Simulation summary

With hybrid DFT (HSE06), we obtain for NiPtAg2O4 (P2/m, No. 10) a calculated minimum direct energy gap of 2.174 eV. With HISS, we obtain for Al7PAs6 (R3m, No. 160) a calculated minimum direct energy gap of 3.260 eV. With HISS+SOC, we obtain for ordered In0.75Ga0.25As0.75Sb0.25 (Pm, No. 6) (-0.75% strain applied along the [001] axis) a calculated minimum direct energy gap of 0.244 eV, a strain energy of 0.543 meV per atom and a uniaxial stress (tension positive) of -0.890 GPa. Calculations on ordered La2Se1.5S1.5 (Pmc2_1, No. 26) with HISS yield a calculated minimum direct energy gap of 1.830 eV.